First-principles data

DFT-PBEsol predicts that AgAlTe2 (I-42d) has an a of 6.284 Å, a c-axis length of 12.12 Å, a ρ of 5.414 g/cm3, an average nearest-neighbor distance of 2.662 Å and a mean separation ⟨d⟩ between aluminum and its 4 closest neighbors of 2.634 Å. In the lab, it shows a = 6.309, c = 11.85 Å (chalcopyrite, 298 K).

DFT (r2SCAN) predicts that platinum at the cobalt position (Pt_Co) in VIrCoGa (F-43m) (1 out of 8) has an a of 5.954 Å, a mean dopant–neighbour distance over the 8 closest atoms of 2.642 Å and a lattice volume change on a per-atom basis of 1.168 %.

DFT (r2SCAN) predicts that Se substituting for Te in BeZn3Te4 (P-43m) (1 in 16) has an a of 5.972 Å, a mean dopant–neighbour distance over the 4 closest atoms of 2.448 Å and a lattice volume change on a per-atom basis of -1.407 %.

DFT (r2SCAN) predicts that gallium at the tin position (GaSn) in Au3SnSb2 (I4/mmm) (1 out of 5) has an a of 3.997 Å, a c-axis length of 17.27 Å, a mean dopant–neighbour distance over the 6 closest atoms of 2.770 Å and a lattice volume change on a per-atom basis of -0.939 %.